Simulation summary

[r²SCAN molecular dynamics] H-terminated Si(111) (initially one H per surface Si) with 7.8 H atoms per nm² replaced by I, recoil ejection of SiI from the surface, kick along the outward normal to the group SiI as a whole, which has 3 Si-Si bonds to the surface and whose Si lies 2.45 Å below the highest atom, 1.15 nm² cell at 0 K, one trajectory after a recoil of 29.07 eV, the departing fragment being the kicked atoms with any ligands that hung on them, less any that have broken away: E_kin,n of the outgoing fragment at 8.79 fs = 28.26 eV, E_kin,n of the outgoing fragment at 17.8 fs = 26.36 eV, E_kin,n of the outgoing fragment at 26.89 fs = 24.55 eV, E_kin,n of the outgoing fragment at 36.05 fs = 23.33 eV, E_kin,n of the outgoing fragment at 45.33 fs = 22.57 eV, E_kin,n of the outgoing fragment at 54.75 fs = 21.85 eV
[HSE06] zincblende GaAs, tellurium-vacancy pair (Te_As–V_Ga), lowest-energy configuration for each charge state: lowest principal value of the defect elastic dipole, q = -2, Fermi energy at the valence-band maximum (expansion positive) = -3.5 eV, second-largest principal value of the elastic dipole tensor Pij at q = -2 with the Fermi level at the valence band edge (positive sign for expansion) = -2.0 eV, highest principal component of the elastic dipole tensor, P_max (charge state -2, Fermi level at the valence band maximum, positive for expansion of the host) = -2.0 eV
[HSE06] rutile (TiO2), nickel on the titanium site (Ni_Ti), charge -1, spin 1/2, about C2h symmetry, nucleus: Ti with 6 O at 1.86 to 2.01 Å, 3.53 Å from the atom with the most spin, mean of 4 alike: spin-up minus spin-down electron count in the atom's Voronoi cell = 0.010 electrons, d-projected spin magnetization within the atom's PAW sphere = 0.011 electrons
[PBEsol on HSE06 geometries] h-BN, carbon-carbon pair (C_N–C_N), at the measured lattice, charge +1, spin 1/2, about C2v symmetry, nucleus: C with 3 B at 1.51 to 1.54 Å, part of the defect and with the most spin, mean of 2 alike: ¹³C Fermi contact term a = 8.31 MHz, anisotropic ¹³C HFC A_aniso (A∥ = A_iso + 2A_aniso) = 16.5 MHz, spin-up minus spin-down electron count in the atom's Voronoi cell = 0.186 electrons
[LC-ωPBE] As dangling bond backed by one As atom, one Ga atom and one In atom near the Al2O3 interface with the As-terminated (001) face of In0.5Ga0.5As, 1.3 Å into the In0.5Ga0.5As from interface 1, the upper As-terminated (001) face of In0.5Ga0.5As against Al2O3, total charge 0, reaction: As• + NH3 → As-NH2 + H (remark: one path at one site in one model; the dangling bond's spin starts on another atom; the released atom ends up bonded, not free; an end point may not be fully relaxed; may include a change elsewhere in the stack; more than one step, with one saddle converged; the path dips below its end; not checked against measurements): reverse barrier = 0.54 eV
[r²SCAN+rVV10//rev-vdW-DF2] PF2 adsorbed on Al-terminated Ni2Al3(10-11) (remark: the same calculation in rev-vdW-DF2 missed its lab check; some starts fell apart, so it may be short-lived): E_f [HF(g)/PH3(g)/H2(g) reference] = -1.97 eV
[ωB97M-V/SMD//B3LYP-D4] aqueous cleavage of the Si-Si bond of SiH(OSiH3)(SiH3)-SiH3 (a cluster model of silicon's native oxide) by HF2⁻ with NH4⁺, associative mechanism, 3 additional explicit waters, preformed etchant complex at 1 mol/L (remark: this method missed its lab check; the change with temperature is unreliable; B3LYP-D4 and ωB97M-V disagree, so the saddle may be misplaced): largest free energy barrier at 80 °C measured from the reactants or any preceding minimum = 90.0 kJ mol⁻¹, per-bond log10 TST rate (rate in s⁻¹) for 1 M preassociated etchant at T = 80 °C = -0.4
[r²SCAN+rVV10 on r²SCAN geometries] fluorinated In2O3(111) (bixbyite) with 3.4 μ-F per nm², recoil ejection of F from the surface, primary knock-on atom F in the topmost position, 2 F–In bonds to the slab, directed along the normal toward vacuum, 1.78 nm² cell, 0 K (remark: not checked against measurements): ΔE for removal of neutral F to infinity (all atoms frozen) = 5.24 eV
[HSE06] ordered ZnSe0.25S0.75 (P-43m), arsenic on the sulfur site (As_S), atomically ordered alloy (remark: a charge may not be stable; the host's gap may be too narrow; not checked against measurements): charge-state transition level (+1/+2) referenced to the VBM = 0.06 eV, charge-state transition level (+1/+2) under the CBM = 2.97 eV
[HSE06] ordered Ga0.875Al0.125As (F-43m), carbon interstitial defect (C_i), atomically ordered alloy (remark: a lower state may be missing; this method missed its lab check on levels): ZPL energy for hole capture by the -1 charge state = 1.01 eV, Franck–Condon shift for hole capture at charge -1 = 0.38 eV, mean energy of the phonons coupled to hole capture by a centre of charge -1 = 38 meV, lower-bound estimate of the Huang–Rhys parameter S for hole trapping in charge state -1 = 10.1, classical nonradiative hole-trapping barrier (defect charge -1 before capture) = 0.26 eV, emission peak energy for radiative hole capture in charge state -1 = 0.63 eV
[r²SCAN-D4/SMD//B3LYP-D4] aqueous cleavage of the Si-O bond of Si(OH)2-O in the ring Si(OH)2O(SiH2O)3 (a cluster model of SiO2) by HF with HCl, associative mechanism, 3 additional explicit waters, preformed etchant complex at 1 mol/L (remark: this method missed its lab check; in ωB97M-V/SMD it lies below a neighboring minimum, so is no barrier from that side): free energy of the H-transfer transition state TS3 relative to the isolated reactants at 25 °C = 42.7 kJ mol⁻¹, G_rel of the 4th TS (Si–O bond-breaking step, 25 °C, separated reactants as reference) = 45.0 kJ mol⁻¹
[rev-vdW-DF2] pristine (111) facet of Al, ordered monolayer of the carboxylic acid C19H38O2 (R-COOH → RCOO* + ½ H2, R = octadecyl), coverage 4.84 molecules nm⁻², 1 per surface cell (remark: this kind of calculation missed its lab check): monolayer height, measured from the uncoated surface's highest atom to the molecules' highest atom with H omitted = 21.5 Å
[rev-vdW-DF2] Rh(hfac)(CO)2 adsorbed on Rh(111) precovered with 7.6 O per nm², 1.57 nm² cell, hfac: hexafluoroacetylacetonate (remark: this method missed its lab check on clean surfaces; the layer rearranges into a higher form than its reference, and a lower one may exist; the layer has a lower arrangement that the search missed; the search may have missed a lower arrangement of the layer): adsorption energy ΔE_ads (exothermic negative) = -1.91 eV, coverage-induced change in adsorption energy from the clean surface (positive if weaker) = 1.47 eV
[PBE0-D3(BJ)/SMD//B3LYP-D4] Si–H bond-breaking reaction of the model silicon cluster Si(SiH3)3-H with OH⁻ in water, no added explicit water, 1 mol L⁻¹ etchant, associative reaction path (remark: this method missed its lab check; the change with temperature is unreliable; with so few waters the barrier may be far off): base-10 logarithm of the per-bond Eyring rate in s⁻¹ at 80 °C and an etchant concentration of 1 mol L⁻¹ = 6.1
[r2SCAN] amorphous Ga-Zn oxide (Ga:Zn = 5:1), O atom (bonded to 3 Ga; 2.81 Å from the defect) at interstitial H (charge -1; as H on metal; nearest metals Ga at 1.6 Å, Ga at 1.6 Å, Ga at 2.9 Å, Ga at 3.0 Å and Ga at 3.3 Å) (remark: such values missed their lab check; a learned potential made the glass; usually not the lowest form at this charge): nuclear quadrupole coupling constant C_Q of ¹⁷O = 6.03 MHz, electric-field-gradient (EFG) asymmetry η = 0.18
[r²SCAN+rVV10] pristine Cu(111) slab, gain peak (mostly the C-O stretch of CO bonded to Mo; the highest in wavenumber of 3 such) in the infrared difference spectrum (after less before, reacting groups only, field normal to the surface, 20 cm-1 line width) of the step Mo(CO)6 → Mo(CO)5* + CO*, lateral cell size 0.9 nm² (remark: not checked against measurements; the product may have lower forms): gain in integrated IR intensity per cell, taken as that of one line of matching height = 670 km/mol
[r²SCAN with half a core hole] amorphous ternary oxide containing indium and zinc in a mole ratio of 2 to 1, O atom (neighbours In at 2.11 Å (which has 5 O), In at 2.17 Å (6 O), In at 2.26 Å (5 O), Zn at 2.27 Å (5 O)), no defects, quench #5, broadening = 1 eV, energy calibrated to expt. ZnO peak (remark: such values missed their lab check; a learned potential made the glass): X-ray absorption onset E_onset at the O K edge (0.25 Mb criterion) = 530.90 eV, centroid energy of the O K-edge absorption spectrum between 528 and 548 eV = 538.05 eV, photon energy of the 1st of 2 absorption maxima at the oxygen K edge = 532.7 eV, O K-edge XAS peak position (peak 2 of 2) = 538.6 eV
[LAK on r²SCAN geometries] amorphous ternary oxide containing indium and zinc in a mole ratio of 1 to 3, O atom (bonded to 4 In at 2.11 to 2.24 Å), quenched structure 6, no defects (remark: such values missed their lab check; a learned potential made the glass): nuclear quadrupole coupling constant C_Q of ¹⁷O = 2.07 MHz
[HSE06 on r²SCAN geometries] amorphous ternary oxide containing gallium and zinc in a mole ratio of 1 to 5, O atom (bonded to 4 Zn; 3.59 Å from the defect) (the lower in coupling of 2 such) at interstitial H (charge -1; as a hydroxyl; nearest metals Zn at 2.3 Å, Zn at 2.5 Å, Zn at 2.8 Å, Zn at 3.0 Å and Zn at 3.4 Å) (remark: such values missed their lab check; a learned potential made the glass; metals trap two of the electrons, and in HSE06 such forms are almost never as stable as charge +1; includes a lasting rearrangement of the glass): nuclear quadrupole coupling constant C_Q of ¹⁷O = -2.53 MHz
[LAK on r²SCAN geometries] amorphous ternary oxide containing gallium and zinc in a mole ratio of 1 to 1, O atom (bonded to 2 Ga and 2 Zn at 1.86 to 2.11 Å), quenched structure 3, no defects (remark: such values missed their lab check; a learned potential made the glass): nuclear quadrupole coupling constant C_Q of ¹⁷O = 2.83 MHz
[HSE06 + one-dimensional multiphonon theory] alpha-quartz SiO2 (P3221), B on Si's site next to P on Si's site, net spin 1 μB at charge +1 and 0 μB at charge 0, in a metastable form at charge 0 (remark: near or past the s-wave limit, so it only shows fast capture; such values missed their lab check badly, and real capture can be far faster): direct MPE hole capture cross section at 300 K (initial charge 0) = 5.2e-14 cm², direct MPE hole capture cross section at 150 K (initial charge 0) = 7.8e-14 cm², direct MPE hole capture cross section at 450 K (initial charge 0) = 3.9e-14 cm², nonradiative hole capture coefficient at 300 K, direct multiphonon emission, for a centre initially in charge state 0 = 3e-07 cm³/s, activation energy of the hole capture cross section near 300 K for charge state 0 = -0.02 eV
[HSE06] α-Al2O3 (R-3c), Cl on O's site next to F on O's site, charge +1, spin 1/2, about C1 symmetry, nucleus: O with 4 Al at 1.77 to 2.20 Å, 2.2 Å from the atom with the most spin (remark: this charge is never the stable one): isotropic hyperfine parameter a for ¹⁷O = -137 MHz, anisotropic ¹⁷O hyperfine coupling constant b (A∥ = a + 2b) = -13.5 MHz, quadrupolar coupling constant χ of oxygen-17 = -2.44 MHz, EFG asymmetry (Vxx − Vyy)/Vzz = 0.59, spin-up minus spin-down electron count in the atom's Voronoi cell = 0.103 electrons, s contribution to the site's PAW-sphere spin magnetisation = 0.014 electrons
[r²SCAN ΔSCF on HSE06+D3(BJ) geometries] a-HfO2 on monolayer WS2, Hf atom (bonded to 5 O at 1.92 to 2.17 Å; 2.3 Å from the defect's centre; 6.7 Å into the amorphous HfO2 from the interface) at an O vacancy (charge 0; 5.2 Å into the amorphous HfO2 from the interface) in a stack (remark: atoms' shifts narrowly missed their lab check; one small model of the interface; the frozen core made Hf's shifts 21% too large in test molecules): Hf 4f binding energy shift relative to the average inside the defect-free amorphous HfO2 = -0.50 eV
[r2SCAN] amorphous In-Ga-Zn oxide (In:Ga:Zn = 3:2:1), In atom (bonded to 6 O; 3.85 Å from the defect) at an O vacancy holding two H (charge 0; as two H on metals; the missing O was bonded to 3 In and 1 Ga; nearest metals In at 2.1 Å, Ga at 2.2 Å, In at 2.4 Å, In at 2.4 Å and Ga at 3.7 Å) (remark: not checked against measurements; a learned potential made the glass; with the core hole its sign may differ): In 1s XPS binding energy shift (initial-state approximation) referenced to the mean of all In sites in the defect-free film = -0.06 eV, initial-state In 1s core-level binding energy shift relative to the same atom in the defect-free structure = -0.06 eV
[r2SCAN] NbAl3 (I4/mmm), Ir migration by the vacancy mechanism, on Al's site, paired with a vacancy of Al: Bader atomic charge of iridium in the transition-state configuration = -2.41 e, m_Ir at the TS = 0 Bohr magnetons, V_rel (saddle point) = -4.1 Å3, minimum Ir-Al distance at the transition state = 2.56 Å, minimum Ir-Nb distance at the transition state = 2.66 Å
[r²SCAN+rVV10] amorphous SiO2 containing one OH for every six silicon atoms (simulated as Si36O75H6), one Cl2 molecule, at one cell's bottleneck, in a ring of 8 Si and 8 O atoms, centred 0.69 Å from the nearest atom of the undisturbed glass, closest contact Cl to H 2.17 Å, at the transition state (remark: the glass is a bond-switching model; a lower path may be missing): total Bader charge of the molecule = 0.02 e, separation of the bonded atoms in the molecule = 1.981 Å, largest atomic displacement u_max (glass atoms only) = 1.86 Å, strain energy of the glass network = 1.72 eV
[G0W0@ωB97X-D3(BJ)//ωB97X-D3(BJ)] gaseous GaF3, name: gallium trifluoride: binding energy of occupied level 1 counted down from the HOMO, degenerate levels counted once = 15.3 eV
[r²SCAN ΔSCF] wurtzite GaN, beryllium-beryllium pair (Be_Ga–Be_i), charge +1, atom: Be with 3 N at 1.59 to 1.77 Å and 1 Be at 1.90 Å, part of the defect (remark: such values missed their lab check, which had only other elements; functionals differ on Be's initial-state shifts): Be 1s BE shift due to initial-state effects, relative to the Be-on-Ga defect at q = -1 = 1.43 eV, final-state relaxation contribution to the Be 1s BE shift (reference: Be on the Ga sublattice at charge -1) = 0.09 eV
[transition-state theory on r²SCAN+rVV10] TiSi2O6 in non-crystalline form, one Ne atom, at one cell's bottleneck, in a ring of 3 Ti, 4 Si and 7 O atoms, centred 2.22 Å from the nearest atom of the undisturbed glass, closest contact Ne to O 2.40 Å (remark: not checked against measurements; a learned potential made the glass; uncertain by an order of magnitude or more; a real film may be far more permeable): log10 of that cell's dilute-gas permeability in mol/(m s Pa) at 25 °C = -20.5, log10 of that cell's dilute-gas permeability in mol/(m s Pa) at 200 °C = -18.0, log10 of that cell's dilute-gas permeability in mol/(m s Pa) at 400 °C = -16.6, log10 of that cell's dilute-gas permeability in mol/(m s Pa) at 900 °C = -15.3
[B3LYP-D4/C-PCM] aqueous cleavage of the Si-O bond of Si-OH at a bridgehead of the cage Si(OSiH2O)3SiH (a cluster model of SiO2) by water, model with 3 extra explicit waters, reacting associatively in pure water (remark: this method missed its lab check): increase in Gibbs energy at 25 °C across the pair of points setting the barrier in ωB97M-V = 89.7 kJ mol⁻¹
[harmonic transition-state theory on RPBE//rev-vdW-DF2] the reaction SiHCl3* → SiHCl2* + Cl* on Si-terminated NiSi2(111) precovered with 5.2 CH2CHCH2 per nm², 1.15 nm² cell (remark: the layer has a lower arrangement that the search missed; the surface itself rearranges; the search may have missed a lower arrangement of the layer; the barrier may be too low, as DFT didn't follow the whole path): log10(reaction probability per collision from the gas) at 300 °C, site blocking by the layer ignored = -31.3
[PBEsol ΔSCF on r²SCAN geometries] cubic Y2O3 (Ia-3), oxygen–yttrium divacancy (V_O–V_Y), charge -3, on the Y site with 6 O at 2.28 Å, atom: Y with 5 O at 2.21 to 2.42 Å, 2.3 Å from the defect (remark: such values missed their lab check, which had only other elements): Y 3d BE shift referenced to the same crystallographic site in the pristine host = -1.40 eV, Y 3d core-level binding energy shift relative to the average over Y sites in the perfect crystal = -1.43 eV